r²SCAN with spin–orbit coupling gives CB electrons in WCa3O6 (C2/m, no. 12) a highest power factor over relaxation time (300 K) of 13 ×10¹⁰ W/(m K² s), a highest power factor over relaxation time (600 K) of 27 ×10¹⁰ W/(m K² s) and a highest power factor over relaxation time (900 K) of 34 ×10¹⁰ W/(m K² s).
r²SCAN with spin–orbit coupling predicts that CB electrons in VCsO3 (Pbcm, no. 57) (remark: The electrons are so heavy that they may hop rather than move in bands, which the calculation assumes) has a highest power factor over relaxation time (300 K) of 12 ×10¹⁰ W/(m K² s), a highest power factor over relaxation time (600 K) of 17 ×10¹⁰ W/(m K² s) and a highest power factor over relaxation time (900 K) of 18 ×10¹⁰ W/(m K² s).
r²SCAN with spin–orbit coupling predicts that hole-type charge carriers in AlGaSrS4 (P4/nbm, no. 125) has a highest power factor over relaxation time (300 K) of 21 ×10¹⁰ W/(m K² s), a highest power factor over relaxation time (600 K) of 38 ×10¹⁰ W/(m K² s) and a highest power factor over relaxation time (900 K) of 49 ×10¹⁰ W/(m K² s).
r²SCAN with spin–orbit coupling gives hole-type charge carriers in AlOCl (Pmmn, no. 59) a highest power factor over relaxation time (300 K) of 17 ×10¹⁰ W/(m K² s), a highest power factor over relaxation time (600 K) of 38 ×10¹⁰ W/(m K² s) and a highest power factor over relaxation time (900 K) of 61 ×10¹⁰ W/(m K² s).
HSE06 with spin–orbit coupling predicts that hole-type charge carriers in Nb2Li6O7 (P-1, no. 2) has a highest power factor over relaxation time (300 K) of 24 ×10¹⁰ W/(m K² s), a highest power factor over relaxation time (600 K) of 46 ×10¹⁰ W/(m K² s) and a highest power factor over relaxation time (900 K) of 58 ×10¹⁰ W/(m K² s).
r²SCAN with spin–orbit coupling predicts that hole-type charge carriers in BeGeN2 (Pna2_1, no. 33) has a highest power factor over relaxation time (with a coefficient of at least 100 microvolt per K, 300 K) of 13 ×10¹⁰ W/(m K² s).
r²SCAN with spin–orbit coupling gives CB electrons in AlGaF6 (R-3, no. 148) a highest power factor over relaxation time (300 K) of 3.2 ×10¹⁰ W/(m K² s), a highest power factor over relaxation time (600 K) of 8.8 ×10¹⁰ W/(m K² s) and a highest power factor over relaxation time (900 K) of 16 ×10¹⁰ W/(m K² s).
r²SCAN with spin–orbit coupling predicts that CB electrons in MoMgSr2O6 (I4/m, no. 87) has a highest power factor over relaxation time (300 K) of 19 ×10¹⁰ W/(m K² s), a highest power factor over relaxation time (600 K) of 46 ×10¹⁰ W/(m K² s) and a highest power factor over relaxation time (900 K) of 57 ×10¹⁰ W/(m K² s).
HSE06 with spin–orbit coupling predicts that holes in SrZnAsF (P4/nmm) has a highest power factor over relaxation time (with a coefficient of at least 100 microvolt per K, 300 K) of 16 ×10¹⁰ W/(m K² s).
r²SCAN with spin–orbit coupling gives holes in Cu2BeGeTe4 (I-4) (remark: The undoped crystal's own electrons and holes change the coefficient by 10 μV/K or more up to 10¹⁹ per cm³ at 300 K, up to 10²⁰ at 600 K and up to 10²⁰ at 900 K, and the second set's often at heavier doping and lower temperature too. Those values, of which some even have their sign reversed, hang on the gap, and on giving electrons and holes the same relaxation time. r2SCAN usually makes a gap too narrow. HSE06 gives these bands a gap of 0.52 eV) a highest power factor over relaxation time (300 K) of 4.9 ×10¹⁰ W/(m K² s), a highest power factor over relaxation time (600 K) of 19 ×10¹⁰ W/(m K² s) and a highest power factor over relaxation time (900 K) of 38 ×10¹⁰ W/(m K² s).
HSE06 with spin–orbit coupling predicts that hole-type charge carriers in HfNbP3O12 (R3c, no. 161) (remark: The holes are so heavy that they may hop rather than move in bands, which the calculation assumes) has a highest power factor over relaxation time (300 K) of 8.9 ×10¹⁰ W/(m K² s), a highest power factor over relaxation time (600 K) of 10 ×10¹⁰ W/(m K² s) and a highest power factor over relaxation time (900 K) of 11 ×10¹⁰ W/(m K² s).
HSE06 with spin–orbit coupling predicts that holes in CuAlTeSe (I212121) has a highest power factor over relaxation time (with a coefficient of at least 100 microvolt per K, 300 K) of 6.7 ×10¹⁰ W/(m K² s).